Simulation summary

An indium–magnesium defect pair (In_Ga–Mg_Ga) in hexagonal GaN (charge 0, spin 1/2, about C1 symmetry, nucleus: Mg with 4 N at 2.03 to 2.05 Å, part of the defect, 2.05 Å from the atom with the most spin) was studied in DD-PBE0 on HSE06 geometries (remark: may not be the lowest state of this charge; the cell is far too small for this state; sensitive to the k-mesh; the isotropic part lacks core polarization), where its isotropic hyperfine constant a(²⁵Mg) equals 2.33 MHz and its b(²⁵Mg) = (A∥ − a)/2 equals -0.21 MHz. Within r²SCAN on HSE06 geometries, a lanthanum–tungsten defect pair (La_Hf–W_Hf) in m-HfO2 (charge +2, spin 1/2, about C1 symmetry, nucleus: O with 2 Hf at 2.04 to 2.08 Å, 1 O at 2.09 Å and 1 La at 2.36 Å, 2.09 Å from the atom with the most spin) (remark: in a test radical the isotropic part was over 25% off the all-electron value) is found to have a ¹⁷O Fermi contact term of -77.4 MHz and an axial component of the ¹⁷O hyperfine tensor, (A∥ − A_iso)/2 of -71.0 MHz. Within r²SCAN+rVV10//rev-vdW-DF2, bond cleavage in (CH3)3CNH2* yielding CH3C(CH2)(CH3)NH2* and H* on the (110) facet of Mo after preadsorption of 2.3 C5H4Et per nm² (1.75 nm² of surface per periodic cell) (remark: the same calculation in rev-vdW-DF2 missed its lab check on clean surfaces' barriers) is found to have an energy barrier for the surface reaction from the adsorbed initial state of 0.76 eV. Within r2SCAN, AsGa (F-43m) ([100] tensile test at a constant confining pressure of 8 GPa, other stresses relaxed, stress and strain measured from the hydrostatically compressed state) (remark: past the first instability in r2SCAN) is found to have a ΔV/V_0 at 25% tensile strain of 9.9 %. Within r2SCAN, a nitrogen–vacancy defect pair (N_O–V_O) in alpha-Al2O3 (charge +3, C2 symmetry, local vibrational mode: the only one) (remark: its lab check passed, but had no case like this) is found to have a harmonic wavenumber ν̃ of 1040 cm-1 and a harmonic LVM frequency (defect nitrogen as ¹⁵N instead of ¹⁴N) of 1012 cm-1. Within r²SCAN+rVV10, the band of the Al-O stretch of O bonded to Al and Ga (mixed with the Ga-O stretch of O bonded to Al and Ga; one mode per cell) at the reacting site after the step AlMe2* → AlMe* + Me* (earlier: AlMe3 monomer dissociates at its bond to Me) on bare amorphous InGaZnO4 (cell covering 1.2 square nanometres) (remark: not checked against measurements; one small patch, and a learned potential made the glass; the product may have lower forms) is found to have an I_IR per cell (E ⊥ surface) of 8.1 km/mol. Within ωB97X-D3(BJ), the gas-phase protolysis SiH(N(CH3)2)3 + HI → SiHI(N(CH3)2)2 + HN(CH3)2 is found to have a ΔS_TS (298 K, 1 bar, singlet, step 2 of 2, vs. separated reactants) of -166.8 J/(mol K) and a zero-point energy contribution to the transition-state enthalpy relative to the separated reactants (singlet pathway, step 2 of 2) of 26.6 kJ/mol. Within rev-vdW-DF2//r²SCAN+rVV10, the etch step (*Ge)SiH2(OH) + H2O(g) → *GeH + SiH2(OH)2(g) (H2O breaking the last Si-Ge back bond) on H/Ge(111) at a coverage of one H on every top-layer Ge atom (computational cell spanning 1.25 nm² in the surface plane) (remark: not checked against measurements) is found to have a reactant adsorption energy (negative if bound) of -0.37 eV, a net energy change from isolated reactants to isolated products of -0.55 eV, an energy change on forming the adsorbed products from the separated reactants of -0.78 eV and a desorption energy of the gas-phase product of 0.23 eV. A V atom (in ClOV; bonded to O and Cl, and to 2 O of the surface) of the adsorbed product of the step O-VOCl2* + H → O-VOCl* + HCl (earlier: VOCl3 binds at O-H and loses Cl as HCl) on α-cristobalite SiO2(101) surface with 4.9 single silanol groups per nm² (at a coverage of 0.61/nm²) was studied in r²SCAN on r²SCAN+rVV10 geometries (remark: the product may have lower forms; less sure, as electrons probably drifted into a level that the hole pulls down), where its Bader atomic charge q(V) in the core-hole final state, hole charge counted equals 1.80 e, its spin moment on the vanadium atom in the core-hole final state equals 1.17 Bohr magnetons and its Bader electrons gained by the adsorbate upon core-hole creation (overestimates the charge transfer) equals 0.51. Within PBEsol on HSE06 geometries, a ruthenium interstitial in 4H-CSi (P6_3mc) (4H polytype, charge +1, spin 1/2, about Cs symmetry, nucleus: C with 4 Si at 1.84 to 2.02 Å and 1 Ru at 2.21 Å, 2.21 Å from the atom with the most spin) is found to have a ¹³C isotropic hyperfine parameter a_iso of 8.27 MHz, a b(¹³C) (where A∥ = a + 2b) of 3.09 MHz and a site spin magnetisation (Voronoi-cell integration) of 0.033 electrons. Within HSE06, the nitrogen-vacancy–fluorine complex near the interface of HfO2-capped GaN(0001) (Ga-face GaN(0001)/HfO2, interface no. 1, 1.5 Å on the GaN side) (remark: one site in one model) is found to have a net spin magnetic moment in charge state +2 of 0.00 Bohr magnetons, a distance from the F atom to its nearest bonded neighbor, Ga, in the +2 charge state of 1.954 Å and an IAO charge of the F atom, charge state +2 of -0.45 e. Within ωB97M-V/C-PCM//B3LYP-D4, the aqueous cleavage of the Si-N bond of SiF3-NHCH3 (a cluster model of SiCN) by HF2⁻ (3 further explicit waters, etchant at 1 mol/L, associative path) (remark: this method missed its lab check) is found to have a ΔG‡ of TS4 (Si–N bond scission) measured from the separated reactants at 25 °C of -52.0 kJ/mol and a relative Gibbs energy of the post-reaction complex (25 °C, separated reactants as zero) of -105.0 kJ/mol. Within PBEsol on HSE06 geometries, a carbon–titanium defect pair (C_O–Ti_Hf) in ordered Hf0.5Zr0.5O2 (Pc) (polar orthorhombic phase, Hf and Zr in alternate (001) planes, charge +1, spin 1/2, on the O site with 2 Hf and 1 Zr at a mean 2.11 Å, about C1 symmetry, nucleus: Hf with 6 O at 2.10 to 2.29 Å and 1 C at 2.29 Å, 2.29 Å from the atom with the most spin) (remark: this charge is never the stable one) is found to have a site spin magnetisation (Voronoi-cell integration) of 0.060 electrons. An O atom (bonded to 3 Ga at 1.86 to 2.13 Å) in amorphous Ga2O3 (defect-free, quenched sample 7) was studied in LAK on r²SCAN geometries (remark: such values missed their lab check; a learned potential made the glass), where its nuclear quadrupole coupling constant C_Q of ¹⁷O equals 4.70 MHz. Within harmonic transition-state theory on rev-vdW-DF2, the decomposition of H2O2* into OOH* and H* over Rh(111) with MeCp preadsorbed at 1.9 × 10¹⁴ cm⁻² (1.57 nm² of surface per periodic cell) (remark: this method missed its lab check on clean surfaces' barriers) is found to have a base-10 logarithm of the forward reaction rate constant in s⁻¹ at 200 °C of 9.3, a base-10 logarithm of the forward reaction rate constant in s⁻¹ at 300 °C of 9.9 and a base-10 logarithm of the forward reaction rate constant in s⁻¹ at 400 °C of 10.4. A hydrogen interstitial in cubic GaP (N↑ − N↓ equivalent to 1 μB at q = 0 and 0 μB at q = -1, higher-lying local minimum at q = 0) was studied in HISS (remark: one charge is never the lowest (negative U); this method missed its lab check), where its (−/0) defect level above the top of the valence band equals 0.96 eV and its (−/0) defect level below the bottom of the conduction band equals 1.59 eV. RhAl (Pm-3m) (in tension along [100], other stresses relaxed) was studied in r2SCAN (remark: past the first instability in r2SCAN), where its effective elastic modulus of the slowest sound wave at tensile strain ε = 27.5% equals 34.0 GPa, its effective elastic modulus of the slowest sound wave at tensile strain ε = 30% equals 26.4 GPa and its effective elastic modulus of the slowest sound wave at tensile strain ε = 47.5% equals -21.7 GPa. A nitrogen–nitrogen defect pair (N_O–N_O) in rutile GeO2 (charge -1, spin 1/2, about C1 symmetry, nucleus: Ge with 2 N at 1.83 to 1.91 Å and 4 O at 1.89 to 2.00 Å, 1.91 Å from the atom with the most spin) was studied in HSE06 (remark: the isotropic part lacks core polarization), where its isotropic component of the germanium-73 hyperfine tensor equals 16.7 MHz and its ⁷³Ge anisotropic hf coupling A_aniso (A∥ = A_iso + 2A_aniso) equals 0.45 MHz. Within LAK on r²SCAN geometries, a Zn atom (bonded to 4 O; to 5 O without the defect; 3.78 Å from the defect) at an O vacancy with one H 4.0 Å away (charge -1; as H on metal; the missing O was bonded to 2 Ga and 2 Zn; the metals nearest to the vacant site are Ga at 1.3 Å, Zn at 1.8 Å, Zn at 2.0 Å, Zn at 3.1 Å and Ga at 3.6 Å) in amorphous phase of In-Ga-Zn-O with 1:3:6 cation stoichiometry (remark: such values missed their lab check; a learned potential made the glass; metals trap two of the electrons, and in HSE06 such forms are almost never as stable as charge +1; includes a lasting rearrangement of the glass) is found to have an electric quadrupole interaction constant C_Q(⁶⁷Zn) of -13.7 MHz. The band of the bend of SiH bonded to three Si (8 modes per cell) at the reacting site after the step Si-H* + SiMe3(NMe2) → Si-SiMe3* + HNMe2 on H/Si(111) at 1 ML coverage (one H atop each surface Si) (cell covering 1.2 square nanometres) was studied in PBEsol (remark: the product may have lower forms), where its intensity-weighted band centre (harmonic) equals 599 cm-1. An oxygen interstitial in ordered Mg0.5Zn0.5Se (P-4m2) (atomically ordered alloy) was studied in DD-RSH-CAM (remark: a lower state may be missing; this method missed its lab check), where its (0/+) defect level above the top of the valence band equals 0.57 eV, its (0/+) defect level below the bottom of the conduction band equals 3.19 eV, its (2−/0) defect level above the top of the valence band equals 2.35 eV and its (2−/0) defect level below the bottom of the conduction band equals 1.40 eV. The reaction Si-O + NH3 → Si-NH2 + H-O of one molecule with one Si-O bond in borosilicate glass with four B to 15 Si (modelled as Si30B8O72) (at one 1.62 Å bond picked for a low transition state, with the attacked Si bonded to 4 O, and the leaving O to 1 B and 1 Si at an angle of 126° to the bond) was studied in r²SCAN+rVV10 (remark: this method missed its lab check on reaction energies; the glass is a bond-switching model; other bonds change too), where its reaction energy relative to the gas-phase molecule and the pristine glass (negative = exothermic) equals 0.27 eV. Within rev-vdW-DF2, outward diffusion of H at the Al-terminated NiAl(100) surface (the most weakly bound atom of an adsorbed layer of 10.6 H atoms/nm² (7 per cell), with the others left on the surface, from its most stable site 2.15 to 4.3 Å deep to that up to 2.15 Å deep) (remark: not checked against measurements) is found to have an overall classical barrier height (ZPE excluded) of 0.53 eV, a zero-point energy correction to the barrier of 0 eV and a frequency factor at 300 °C of 8.1e+12 s⁻¹. Within r²SCAN-D4/SMD//B3LYP-D4, the oxidation of Si(OSiH3)2(OH)-CH3 (a cluster model of low-k organosilicate glass, OSG) at the Si-C bond by H2O2 in the presence of F⁻ in water (3 extra waters included explicitly, relative to the preassociated etchant at 1 M, multistep oxidation path) (remark: this method missed its lab check) is found to have a ΔG‡ at 25 °C (maximum rise in G from the reactants or any prior minimum) of 106.9 kJ/mol and a log10 of the reaction rate per bond in 1/s from the Eyring equation at 25 °C with the preassociated etchant complex at 1 M of -5.9.